DFT results

formula & system & theory & remark & net number of Rh atoms deposited per unit area per cycle at 200 °C [atoms/nm²] & net number of Rh atoms deposited per unit area per cycle at 300 °C [atoms/nm²] \\
\hline
thermal ALD Rh on Rh(111), pulse sequence [RhCl(PF3)2]2 → SiH4 & doses: 10 Pa for 2 s then 100 Pa for 10 s, with 5 s purges & a mean-field microkinetic model on r2SCAN+rVV10//rev-vdW-DF2 (worse than guessing on published processes) & this model missed its lab check; some by-products' volatility is assumed; the slab's lower magnetic state isn't used; self-limited growth, with solid Rh2Si favoured & 28 & 29 \\